the reaction MoO₃(g) + e⁻ → MoO₂⁻(g) + O(g) was studied in B2GP-PLYP-D3(BJ)//ωB97X-D3(BJ) (remark: not checked against measurements), where its thermochemical threshold energy at 0 K equals 4.25 eV.
Glide on (111) with slip vector 1/6[112̄] in gallium nitride (space group F4̄3m) (glide-type plane, not shuffle) was studied in DFT (r2SCAN) (remark: not checked against measurements), where its unstable stacking fault energy (relaxed only along the normal) equals 1843 mJ/m², its fraction of the slip at the energy's maximum (relaxed only along the normal) equals 0.5, its greatest restoring stress (relaxed only along the normal) equals 32.55 GPa and its fault energy after the whole slip (relaxed only along the normal) equals -53.7 mJ/m².
the gas-phase dissociative ionization e⁻ + Si(GeH3)F3 → SiF3⁺ + GeH3 + 2 e⁻ was studied in B2GP-PLYP-D3(BJ)//ωB97X-D3(BJ) (remark: not checked against measurements), where its thermochemical threshold energy at 0 K equals 12.50 eV.
Within rev-vdW-DF2, the reaction Mo((CH3)3CN)2(N(CH3)2)* → Mo((CH3)3CN)2* + N(CH3)2* on Mo(321) (remark: this method puts whole depositions too far uphill) is found to have a reaction energy (each species adsorbed separately) of -1.21 eV.
Within PBEsol + defect scattering theory, off-center O_Si in calcium disilicide (space group R3̄m) (6c Si position, closest atom Si at 2.43 Å) (remark: not checked against measurements) is found to have a residual resistivity in the dilute limit (averaged over directions) of 38.1 μΩ cm per at.%.
gaseous CH2F2 was studied in PBE0-D3(BJ), where its C-H distance (centre to ligand) equals 1.092 Å, its C-F distance (centre to ligand) equals 1.352 Å, its intrinsic atomic orbital charge on the central C equals 0.29 e and its Bader charge on the central C equals 1.23 e.
polar orthorhombic (Pca21) ZrO2 with Ca on 3.12% of the cation sites and compensating vacancies on 1.56% of the O sites (clamped to the polar phase's (001) plane at -3% biaxial strain, in its own lowest orientation, one quasi-random Zr31CaO63 cell) was studied in DFT (r2SCAN) (remark: not checked against measurements), where its energy relative to the polar Pca21 film equals -59.1 meV per formula unit.
B4 ZnO with 4.17% S occupancy of the anion site (no applied stress or strain, modeled with a Zn₄₈O₄₆S₂ cell) was studied in DFT (PBEsol) (remark: not checked against measurements), where its static permittivity perpendicular to c (at fixed strain) equals 10.09 and its static permittivity along c (at fixed strain) equals 11.03.
The reaction Ru(tmm)(CO)3 → Ru(tmm)(CO)2* + CO (Ru(tmm)(CO)3 = tricarbonyl(trimethylenemethane)ruthenium) at a full inhibitor layer of butyltrihydroxysilane (bound by Si(nBu)(OH)3 + NH2* → SiC4H11O3* + NH3; 3.4 per nm²), less one molecule per cell, on amorphous Si₃N₄ film surface with NH₂ and NH site densities of 4.3 and 4.3 nm⁻², respectively (1.16 nm² supercell, gas pressure 10 Pa) was studied in transition-state theory on ωB97M-V//r2SCAN+rVV10 (remark: not checked against measurements; its edge-sharing tetrahedra may be unusually reactive; one patch of a glass that a learned potential made; the reference layer relaxed to a lower form; the slab has a lower form; with estimated vibrations), where its log10 of the rate constant of the reaction from the adsorbed state in s⁻¹ (250 °C) equals -5.6.
A C atom (in C3H9Si; bonded to 3 H and Si, and to Ru of the surface; one of 2 alike) of reacted SiMe3Cl (split into C3H9Si (on Ru) and Cl (on Ru)) on bare Ru(0001) (coverage 0.99 per nm²) was studied in r2SCAN on r2SCAN+rVV10 geometries (remark: other products may be lower), where its Bader charge of C (ground state) equals -0.76 e, its Bader charge of C (with the core hole, counting its charge) equals -1.39 e and its adsorbate's gain of Bader electrons with the core hole (which overstates the charge transfer) equals 0.61.
Within r2SCAN+rVV10, a gain peak (mostly the antisymmetric deformation of CH3 bonded to Si) in the infrared difference spectrum (after less before, reacting groups only, field normal to the surface, 20 cm-1 line width) of the step O-H* + SiMe3(NMe2) → O-SiMe3* + HNMe2 on hydroxylated cubic bixbyite In₂O₃(111) at a bridging OH coverage of 3.4 per nm² (cell covering 1.8 square nanometres) (remark: not checked against measurements; noisy force constants; the product may have lower forms) is found to have an infrared intensity gained (per cell, as that of one line of the same height) of 4.9 km/mol.
Within ωB97X-D3(BJ), gaseous MnI2⁻ (quintet, anion of: manganese diiodide) is found to have a harmonic wavenumber (mode 1 of 4 in ascending order) of 64 cm-1, a harmonic wavenumber (mode 2 of 4 in ascending order) of 64 cm-1, a harmonic wavenumber (mode 3 of 4 in ascending order) of 131 cm-1 and a harmonic wavenumber (mode 4 of 4 in ascending order) of 297 cm-1.
Within optB88-vdW//rev-vdW-DF2, the reaction Ti(N(CH3)2)2(Cp)* → Ti(N(CH3)2)2* + (Cp)* on Al-terminated γ-TiAl(110) (remark: the same calculation in rev-vdW-DF2 missed its lab check; the saddle has no imaginary mode on a rigid slab; DFT didn't follow the whole path) is found to have an activation barrier from the adsorbed reactant of 1.42 eV.
an O vacancy with added 2 F near the interface of amorphous HfO2 on amorphous In2O3 (1.3 Å into the amorphous In2O3 from interface 1) was studied in DFT (r2SCAN) (remark: one site in one model; a nearby site is lower; a lower state of another sort isn't counted; a lower structure may be missing; not checked against measurements), where its binding energy (positive if bound) relative to 2 free F atoms (Fermi level at the VBM of amorphous In2O3) equals 5.84 eV, its binding energy (positive if bound) relative to 2 free F atoms (Fermi level at mid-gap of amorphous In2O3) equals 6.97 eV and its binding energy (positive if bound) relative to 2 free F atoms (Fermi level at the CBM of amorphous In2O3) equals 8.09 eV.
Tetrakis(dimethylamido)hafnium adsorbed on a full inhibitor layer of butylamine (bound by BuNH2 → C4H10N* + ½ H2; 6.1 per nm²) on clean W(110) (1.48 nm² supercell, gas pressure 10 Pa) was studied in transition-state theory on r2SCAN+rVV10 (remark: not checked against measurements; with estimated vibrations), where its log10 of the equilibrium fractional coverage by the intact molecule, ignoring reactions (250 °C) equals -10.3.
Sr-doped tetragonal (P42/nmc) ZrO₂ with Sr on 9.38% of cation sites and compensating vacancies on 4.69% of O sites (zero stress, one Zr₂₉Sr₃O₆₁ special quasirandom structure (SQS)) was studied in DFT-LDA (remark: not checked against measurements; the tetragonal cell is distorted, and is tetragonal only on average; nearer to cubic than to tetragonal), where its calculated band gap (counting any defect levels) equals 3.56 eV.
the gas-phase reaction SnCl3(NMe2) → SnHCl3 + MeN=CH2 was studied in r2SCAN-D4//PBE0-D3(BJ) (remark: not checked against measurements), where its activation enthalpy at 298 K (one step) equals 226.2 kJ/mol.
the gas-phase ligand exchange Rh(C2H4)2(acac) + Al(CH3)3 → Rh(C2H4)2(CH3) + Al(acac)(CH3)2 (acac: acetylacetonate) was studied in PBE0-D3(BJ) on a saddle from the learned potential OrbMol-v2 (remark: not checked against measurements; DFT didn't confirm this saddle; a far lower saddle may exist), where its transition-state electronic energy relative to the separated reactants (singlet path, step 1 of 2) equals -64.8 kJ/mol.
A magnesium interstitial defect in zinc blende gallium phosphide (1E20 defects/cc, defect charge +2, free-carrier scattering off) was studied in HSE06 (partly with r2SCAN force constants) + T-matrix and Boltzmann transport (remark: the same calculation in r2SCAN missed its lab check on dopants that give free carriers; the defect's scattering is probably a little low), where its lattice thermal conductivity at 300 K (with only the defect's force-constant change, as if it had no mass) equals 68.4 W/(m K).
one H atom captured in an O vacancy in a-InGaZnO_x (In:Ga:Zn = 2:3:1) (mean over 5 sites with 1 In and 2 Ga nearby) was studied in hybrid DFT (HSE06) (remark: a learned potential made the glass; not checked against measurements; in r2SCAN it would probably ionise first at some sites), where its lowest single-hop barrier (charge +1, H moves among the metals) equals 1.39 eV.
Within scalar-relativistic r2SCAN, the silver–cesium neutral-atom pair in isolation (lowest state found, impact parameter b = 0, vs. Ecm) (remark: not checked against measurements) is found to have a distance of closest approach (at 1000 eV) of 0.729 Å and a distance of closest approach (at 3000 eV) of 0.527 Å.
AlH3(N(CH3)3) adsorbed on Co(0001) was studied in detailed balance with unit sticking on RPBE//rev-vdW-DF2 (remark: the same calculation in rev-vdW-DF2 missed its lab check on binding energies), where its log10 of the desorption rate constant in s⁻¹ (200 °C) equals -0.3, its log10 of the desorption rate constant in s⁻¹ (300 °C) equals 2.7 and its log10 of the desorption rate constant in s⁻¹ (400 °C) equals 4.8.
A surface Si atom (bonded to 4 Ni and Si, and to C of the adsorbate; level with the adsorbate-free surface's top heavy atom) beside intact adsorbed Mo(CO)6 on bare, unpassivated NiSi(010) (space group No. 62, Pnma setting, b shortest) (adsorption density 0.89 nm⁻²) was studied in r2SCAN ΔSCF on r2SCAN+rVV10 geometries (remark: its lab check passed, but had no case like this; the thin slab distorts; the surface is metastable, as it has a lower form; at best metastable, as a reacted form is lower; a bond of the surface opens), where its core-level Si 2p3/2 binding energy (from the Fermi level, calibrated to one measured line) equals 99.23 eV, its core-level Si 2p3/2 binding-energy shift (relative to the substrate's own line) equals -0.33 eV, its initial-state part of the Si 2p3/2 shift (relative to the substrate's own line) equals -0.36 eV and its final-state (screening) part of the Si 2p3/2 shift (relative to the substrate's own line) equals 0.03 eV.
Within LC-ωPBE-D3(BJ)/SMD//B3LYP-D4 with no outer waters, the reaction [Hg(NH₃)₃(H₂O)₂]²⁺ + NH₃ ⇌ [Hg(NH₃)₄]²⁺ + 2 H₂O in aqueous solution (remark: the same calculation in ωB97M-V/SMD missed its lab check; the method's mean absolute error on like measurements is 8.8 log units) is found to have a log10 of the binding constant at 25 °C of 5.7.
Within ωB97M-V//ωB97X-D3(BJ), gaseous Fe(CO)3(CNMe) (name: tricarbonyl(methyl isocyanide)iron) (remark: not checked against measurements; a ground state's spin is unsure; spin-contaminated) is found to have a vertical electron affinity of 0.62 eV.
Within PBEsol ΔSCF on r2SCAN+rVV10 geometries, a C atom (bonded to 4 C) of intact adsorbed tBuCOOH on hydroxyl-covered monoclinic HfO₂(1̄11) with OH densities of 2.3 nm⁻² (terminal) and 2.3 nm⁻² (bridging) (adsorption density 0.76 nm⁻²) (remark: its lab check passed, but had no case like this; at best metastable, as a reacted form is lower) is found to have a core-level C 1s binding energy (from the vacuum level of the adsorbate-free surface, calibrated to one measured line) of 290.78 eV.
NiCp(NO) adsorbed on Al/Ni-terminated NiAl(110) was studied in detailed balance with unit sticking on optB88-vdW//rev-vdW-DF2 (remark: the same calculation in rev-vdW-DF2 missed its lab check on binding energies), where its log10 of the desorption rate constant in s⁻¹ (200 °C) equals -5.7, its log10 of the desorption rate constant in s⁻¹ (300 °C) equals -1.7 and its log10 of the desorption rate constant in s⁻¹ (400 °C) equals 1.1.
Within r2SCAN ΔSCF on r2SCAN+rVV10 geometries, a Cl atom (bonded to Si of the surface) of the adsorbed product of the step HfCl4 → HfCl3* + Cl* on clean (100) surface of silicon with p(2×2) ordering of buckled dimers (adsorption density 0.85 nm⁻²) (remark: not checked against measurements; the product may have lower forms) is found to have a core-level Cl 2p3/2 binding-energy shift (relative to Cl bonded to Hf in gaseous HfCl4) of -2.10 eV, an initial-state part of the Cl 2p3/2 shift (relative to Cl bonded to Hf in gaseous HfCl4) of -0.31 eV and a final-state (screening) part of the Cl 2p3/2 shift (relative to Cl bonded to Hf in gaseous HfCl4) of -1.79 eV.
one oxygen atom introduced into the amorphous Ru₅₀Ta₅₀ structure (before zero-point correction, for one supercell, atom in its lowest-energy position 2.04 Å, 2.10 Å, 2.11 Å and 2.13 Å from four nearby Ta atoms) was studied in RPBE on rescaled r2SCAN geometries (remark: not checked against measurements; a learned potential made the glass), where its solution energy at the most stable site (per atom, from triplet O2 gas) equals -2.83 eV.
the gas-phase dissociative ionization e⁻ + Co(allyl)(CO)2 → Co(CO)2 + allyl⁺ + 2 e⁻ was studied in r2SCAN-D4//ωB97X-D3(BJ) (remark: not checked against measurements), where its thermochemical threshold energy at 0 K equals 11.10 eV.
gaseous YH(OMe) (name: hydrido(methoxo)yttrium) was studied in ωB97M-V//ωB97X-D3(BJ) (remark: not checked against measurements), where its adiabatic ionization energy equals 5.67 eV.
Within PBE0-D3(BJ)//ωB97X-D3(BJ), the gas-phase dissociative electron attachment e⁻ + SiCl3(Me-amd) → SiCl2(Me-amd) + Cl⁻ (Me-amd: N,N'-dimethylacetamidinato) (remark: not checked against measurements) is found to have a thermochemical threshold energy at 0 K of 0.99 eV.